Formula; Symmetry; Functional; Electronic density of states near the Fermi level (within about 0.2 eV) [states/eV per atom]
Ti2TaNbN4; #139; WC; 0.434
Ta5W3; P4/mmm; r2SCAN; 0.867